{"formula": "pre-reaction adduct of HfCl4 with the OSiH2OSiH2 ring en route to Hf(OSiH2OSiH2Cl)Cl3 in the gas phase", "case": "singlet; second reactant: a molecular model of a siloxane ring of two Si; surface modeled: silica", "xc": "ωB97X-D3(BJ)", "Si-Cl internuclear distance for the bond formed in going from reactants to products [Å]": 3.19, "Mayer bond order of the Si–Cl bond formed in the reaction": 0.09}
{"formula": "gas-phase silylation reaction SiHCl3 + Si2H6 → SiH3SiHCl2 + SiH3Cl", "xc": "ωB97X-D3(BJ)", "d(Si-Cl) for the reacting bond of reactant 1 [Å]": 2.03, "MBO of the reacting Si–Cl bond in reactant 1": 1.22, "Si partial charge in the first reactant (Hirshfeld scheme) [e]": 0.35, "length of the reacting Si–Si bond in the second reactant [Å]": 2.33, "Mayer bond order of the reacting Si–Si bond in the second reactant": 0.95, "Hirshfeld charge of the reacting Si atom in the second reactant [e]": 0.2}
{"formula": "gaseous SiCl⁺", "case": "singlet, cation of: chlorosilylidyne radical", "xc": "ωB97X-D3(BJ)", "Si–Cl distance [Å]": 1.948}
{"formula": "gaseous SiCl2(NCO)⁺", "case": "singlet, cation of: dichloro(isocyanato)silicon", "xc": "ωB97X-D3(BJ)", "Si–Cl interatomic distance (central atom to ligand) [Å]": 1.945, "Si–N distance [Å]": 1.605, "Cl–Si–Cl interatomic angle [degrees]": 119, "smallest Cl–Si–N valence angle [degrees]": 120, "largest Cl–Si–N bond angle [degrees]": 121}
{"formula": "SiCl3(CH2CH2CH3) + Si(OCH3)(OSiH3)3 → SiCl2(OCH3)(CH2CH2CH3) + SiCl(OSiH3)3 transition state (gas phase)", "case": "singlet path; second reactant: a molecular model of a methoxy group; surface modeled: silica", "xc": "ωB97X-D3(BJ)", "Si···Cl separation in the nascent bond [Å]": 2.48, "BO_Mayer(Si–Cl) of the forming bond": 0.50}
{"formula": "gas-phase reaction MoO2Br2 + SiCl(OSiH3)3 → MoO(OSi(OSiH3)3)Br2Cl", "case": "second reactant: a molecular model of a chloride; surface modeled: silica", "xc": "ωB97X-D3(BJ)", "remark": "the new group bends back onto the metal, which a surface may not allow", "Si···Cl separation in the product after cleavage of this bond [Å]": 4.53, "MBO of the broken Si–Cl bond in the product": 0.00, "new Mo–Cl bond length in the product [Å]": 2.28, "MBO(Mo–Cl) for the new bond in the product": 1.10, "new Si–O bond length in the product [Å]": 1.67, "MBO(Si–O) for the new bond in the product": 1.01}
{"formula": "gas-phase reaction SiCl3(CH2CH2CH3) + Si(NH2)3 → SiCl2(CH2CH2CH3) + SiCl(NH2)3", "case": "second reactant: a molecular model of a K centre, which is a threefold Si with an unpaired electron; surface modeled: silicon nitride", "xc": "ωB97X-D3(BJ)", "d(Si–Cl) of the new bond in the second product [Å]": 2.07, "MBO(Si–Cl) for the new bond in the second product": 1.10, "partial atomic charge of silicon in the second product (Hirshfeld method) [e]": 0.44}
{"formula": "transition state for the gas-phase silylation reaction SiH2Cl2 + SiHCl3 → SiH2ClSiCl3 + HCl", "case": "S = 0 pathway", "xc": "ωB97X-D3(BJ)", "r(Si–Cl) for the bond being broken [Å]": 2.50, "Mayer bond order (MBO) of the Si–Cl bond being broken": 0.54, "r(H–Si) for the bond being broken [Å]": 1.75, "Mayer bond order (MBO) of the H–Si bond being broken": 0.35, "d(Si–Si) of the forming bond [Å]": 2.65, "Mayer bond order of the forming Si-Si bond": 0.48}
{"formula": "activated complex through which NbCl5 and SiH(CH3)3 exchange ligands in the gas phase to form NbHCl4 and SiCl(CH3)3", "case": "S = 0 pathway", "xc": "ωB97X-D3(BJ)", "Si···Cl separation in the nascent bond [Å]": 2.40, "BO_Mayer(Si–Cl) of the forming bond": 0.55}
{"formula": "abstraction reaction SiH2Cl2 + SiH3 → SiH2Cl + SiH3Cl in the gas phase", "xc": "ωB97X-D3(BJ)", "d(Si–Cl) of the new bond in the second product [Å]": 2.05, "MBO(Si–Cl) for the new bond in the second product": 1.13, "partial atomic charge of silicon in the second product (Hirshfeld method) [e]": 0.34}
{"formula": "gaseous SiClI2⁻", "case": "singlet, anion of: chlorodiiodosilyl radical", "xc": "ωB97X-D3(BJ)", "Si–Cl distance [Å]": 2.164, "Si–I interatomic distance (central atom to ligand) [Å]": 2.579, "Cl–Si–I angle [degrees]": 98, "I–Si–I interatomic angle [degrees]": 97}
{"formula": "gaseous SiCl(SH)⁺", "case": "doublet, cation of: chloro(sulfanyl)silicon", "xc": "ωB97X-D3(BJ)", "Si–Cl distance [Å]": 1.963, "Si–S distance [Å]": 2.047, "Cl–Si–S angle [degrees]": 118}
{"formula": "the gas-phase addition MoO2I2 + SiH2Cl2 → MoO(SiH2ClO)ClI2", "xc": "ωB97X-D3(BJ)", "Si···Cl separation in the product after cleavage of this bond [Å]": 3.88, "MBO of the broken Si–Cl bond in the product": 0.00, "new Mo–Cl bond length in the product [Å]": 2.28, "MBO(Mo–Cl) for the new bond in the product": 1.08, "new Si–O bond length in the product [Å]": 1.66, "MBO(Si–O) for the new bond in the product": 1.01}
{"formula": "gas-phase reaction SiCl3(CH2CH2CH3) + Si(NH2)4 → Si(NH2)3(NHSiCl2(CH2CH2CH3)) + HCl", "case": "second reactant: a molecular model of an amino group; surface modeled: silicon nitride", "xc": "ωB97X-D3(BJ)", "d(Si-Cl) for the reacting bond of reactant 1 [Å]": 2.04, "MBO of the reacting Si–Cl bond in reactant 1": 1.20, "Si partial charge in the first reactant (Hirshfeld scheme) [e]": 0.36, "R_H–N (reacting bond in reactant 2) [Å]": 1.01, "BO_Mayer(H–N) of the reacting bond in reactant 2": 0.95}
{"formula": "transition state for the gas-phase silylation reaction SiHCl3 + SiH4 → SiH3SiHCl2 + HCl", "case": "S = 0 pathway", "xc": "ωB97X-D3(BJ)", "r(Si–Cl) for the bond being broken [Å]": 2.54, "Mayer bond order (MBO) of the Si–Cl bond being broken": 0.52, "r(H–Si) for the bond being broken [Å]": 1.75, "Mayer bond order (MBO) of the H–Si bond being broken": 0.33, "d(Si–Si) of the forming bond [Å]": 2.58, "Mayer bond order of the forming Si-Si bond": 0.53}
{"formula": "transition state of the gas-phase oxidative addition Rh(MeCp) + SiH2Cl2 → Rh(SiH2Cl)(MeCp)Cl", "case": "spin multiplicity 1, reaction step 2/2", "xc": "ωB97X-D3(BJ)", "Si–Cl distance (bond broken in the reaction) [Å]": 2.32, "silicon-chlorine bond order from Mayer analysis for the bond that the reaction breaks": 0.64, "Rh-Si internuclear distance for the bond formed in going from reactants to products [Å]": 2.25, "Mayer bond order of the Rh–Si bond formed in the reaction": 0.79, "Rh-Cl internuclear distance for the bond formed in going from reactants to products [Å]": 2.40, "Mayer bond order of the Rh–Cl bond formed in the reaction": 0.50}